Crystal; Case; Functional; Remark; Effective barrier (largest energy rise from an earlier to a later state along the pathway, including desorption) [eV]
amorphous SiO2 terminated with free OH groups at 1.4 per nm²; "etch step (*O)2Si(OH)2 + H2O(g) + H2O(g) → (*O)Si(OH)3 + *OH + H2O(g) (H2O breaking the Si-O back bond, with a second H2O as the proton's relay; once the site has reacted with 1 H2O), scission of the 1.63 Å bond at the Si with starting Si-O bonds of 1.61, 1.62, 1.63 and 1.63 Å, in-plane cell area 1.45 nm²"; RPBE//r2SCAN+rVV10; "r2SCAN+rVV10 missed its lab check on barriers; a better way to the gas may need less; one patch of a glass that a learned potential made; one site of one small amorphous model; the barrier may be largely the molecule's release from another site; the surface is metastable, as it has a lower form"; 0.70